DFT results

HSE06-D3(BJ)//r²SCAN+rVV10 gives an inhibitor layer of hexafluoroacetylacetone (enol) (bound by Hhfac + OH* → C5HO2F6* + H2O) on amorphous SiO2 with 4.1 OH per 100 Å² of surface (in-plane cell area 1.45 nm²) (remark: r2SCAN+rVV10 missed its lab check on layers' densities and losses; one patch of a glass that a learned potential made; the full layer is unfavourable at 200 °C and 100 Pa; the slab has a lower form; this layer may not form) a θ_sat, until sites run out or further molecules gain over 0.5 eV less than the first of 2.1 molecules per nm².